First-principles data

| Formula | Symmetry | Case | Functional | Remark | Result |
|---|---|---|---|---|---|
| WMnP | Pnma, No. 62 | double counting: fixed, kelvin: 600 | PBEsol+DMFT at 600 K with a fixed double counting | - | relative DMFT spectral weight of the magnetic ions at the poorer gap edge (taken as 0 for no gap or a gap set by a wide band) 0.0 %; average long-lived magnetic moment of the Mn atoms from DMFT 0.8 μB |
| perovskite lutetium manganite | - | - | PBEsol+DMFT at 600 K | - | relative DMFT spectral weight of the magnetic ions at the poorer gap edge (taken as 0 for no gap or a gap set by a wide band) 66 %; average long-lived magnetic moment of the Mn atoms from DMFT 3.9 μB |
| NiZr<sub>4</sub>S<sub>8</sub> | P3m1, No. 156 | u: 9.2, double counting: fixed, kelvin: 600 | PBEsol+DMFT at 600 K with U = 9.2 eV and a fixed double counting | - | relative DMFT spectral weight of the magnetic ions at the poorer gap edge (taken as 0 for no gap or a gap set by a wide band) 0.0 % |
| Nd2NiRuO6 | No. 14 | double counting: following, kelvin: 1200 | PBEsol+DMFT at 1200 K | 4f levels left out | relative DMFT spectral weight of the magnetic ions at the poorer gap edge (taken as 0 for no gap or a gap set by a wide band) 64 % |
| jimboite (manganese orthoborate) | - | double counting: following, kelvin: 600 | PBEsol+DMFT at 600 K | - | relative DMFT spectral weight of the magnetic ions at the poorer gap edge (taken as 0 for no gap or a gap set by a wide band) 0.0 % |
| LiFePd<sub>2</sub> | Fm-3m, No. 225 | double counting: fixed, kelvin: 600 | PBEsol+DMFT at 600 K with a fixed double counting | - | relative DMFT spectral weight of the magnetic ions at the poorer gap edge (taken as 0 for no gap or a gap set by a wide band) 0.0 % |
| NiPdO<sub>2</sub> | R-3m, No. 166 | j: 0.3, double counting: following, kelvin: 600 | PBEsol+DMFT at 600 K with J = 0.3 eV | - | relative DMFT spectral weight of the magnetic ions at the poorer gap edge (taken as 0 for no gap or a gap set by a wide band) 0.0 % |
| CoNi<sub>14</sub>In<sub>7</sub> | Amm2, No. 38 | double counting: fixed, kelvin: 300 | PBEsol+DMFT at 300 K with a fixed double counting | - | relative DMFT spectral weight of the magnetic ions at the poorer gap edge (taken as 0 for no gap or a gap set by a wide band) 0.0 % |